Computed values

According to r2SCAN, Sc2GaSi in Amm2 has an ε1 at 633 nm of 6.8 and an ε″(633 nm) of 13.
At the r2SCAN level, IrRu₅Nb₆ in Cm, monoclinic shows a Nb 4d projected DOS at the Fermi level (states/eV per Nb atom) of 0.50, a Ru 4d projected DOS at the Fermi level (states/eV per Ru atom) of 0.39 and an Ir 5d projected DOS at the Fermi level (states/eV per Ir atom) of 0.35.
At the r2SCAN+U level, TiNaFr₂F₆ in C2/m, monoclinic shows a size of the spin moment per titanium atom with spin-orbit interaction included of 0.72 μB and a net spin magnetisation including spin-orbit coupling of 1.00 μB per formula unit.
At the r2SCAN level, BaB₂O₄ (BBO) in Pbcn, orthorhombic shows a rigidity modulus of 30.5 GPa, a modulus of elasticity of 79.4 GPa, a negative ratio of transverse to axial strain of 0.30, a density of 3.75 g cm⁻³, a B of 52.3 GPa and a universal anisotropy index (5G_V/GR + KV/KR − 6) of 4.3. Measurements on BaB2O4 (β, R3) find a shear modulus of 11 GPa and a Young's modulus of 30 GPa. Measurements on BaB2O4 (phase not stated) find a Poisson's ratio of 0.41 and a bulk modulus of 60.6 GPa. Measurements on BaB2O4 (R3c) find a density of 3.751 g/cm³ (single crystal, X-ray density, X-ray diffraction).
According to r2SCAN, CaCoCH in P4/nmm, tetragonal has a closest Co–C contact distance of 1.94 Å and a closest Ca–H contact distance of 2.19 Å.
At the r2SCAN level, YIr in Pnma shows an ε1 at 633 nm of 1.2 and an ε″(633 nm) of 27.
At the r2SCAN level, Sn₃IrV₁₂ in Pmmm, orthorhombic shows a bulk modulus K of 140 GPa.
According to r2SCAN, CoMnCaC₂ in I4̄m2, tetragonal has an ε1 at 633 nm of 2.6 and an ε″(633 nm) of 12.
According to r2SCAN with spin–orbit coupling, C₂₅H₂₄AgN₈O₃P in P1, triclinic has a SOC-corrected r2SCAN band gap of 3.59 eV.
At the r2SCAN+rVV10 level, CuPb₂O₂BrCl in Cm, monoclinic shows an in-plane effective electron mass m*e,∥ of 1.6 m0, a me* (DOS) of 2.2 m0, a NC (300 K) of 7.9e+19 cm⁻³, an energy offset of the next same-spin conduction band of 2.45 eV, a hole effective mass mp* of 1.5 m0 and an effective mass of holes within the layers of 1.4 m0.
At the r2SCAN shifted to the HSE06 gap with spin–orbit coupling level, InBiNa₂Cl₆ in R3, rhombohedral shows a RI at 589 nm (polarization ⊥ c) of 2.10 and a n (E ∥ c, λ = 589 nm) of 2.11.
At the HSE06 level, BePtSi in Pnma, orthorhombic shows a computed bandgap of 0.00 eV.
According to r2SCAN, AlPd₂Y₅ in I4/mcm, tetragonal has a magnitude of the Al quadrupole coupling constant of 1.63 MHz and a highest-frequency Al NQR line of 0.489 MHz.
According to r2SCAN, HgAgLa in P6̄m2, hexagonal has a reflectivity (450 nm) of 48 %, a reflectivity (550 nm) of 61 %, a reflectivity (633 nm) of 72 % and a reflectivity (650 nm) of 73 %.
At the r2SCAN level, Ba2PdAuAl4 in Amm2 shows a ρλ along the worst axis of 28.6 ×10⁻¹⁶ Ω m².
At the r2SCAN level, In₅Fe₂Sc₄ in P2/m, monoclinic shows a Sc 3d projected DOS at the Fermi level (states/eV per Sc atom) of 0.70, a Fe 3d projected DOS at the Fermi level (states/eV per Fe atom) of 0.69, an In 5s projected DOS at the Fermi level (states/eV per In atom) of 0.033 and an In 5p projected DOS at the Fermi level (states/eV per In atom) of 0.40.